Computed values

Within DFT-LDA, GeSnSbCl (Amm2) (remark: doubtful: it includes the strain energy of another functional's geometry) is found to have a ΔE_f of -0.21 eV per atom. the indium gallium aluminum antimonide InGaAl2Sb4 (Amm2) was studied in PBE+D3 (remark: doubtful: it includes the strain energy of another functional's geometry), where its ΔE_f equals -0.13 eV per atom.